Computed values

Crystal  Space group  Theory  Volume per atom [Å^3/atom]
Na₃Au  Fm3̄m  WC  23.9
SnPb₃S₄  Cmmm  PBE  26.6